Calculated properties

Formula & Symmetry & Theory & Volume [Å³/atom] \\
\hline
RhRuTe$_{6}$ & P-1, #2 & r2SCAN+rVV10 & 25.1 \\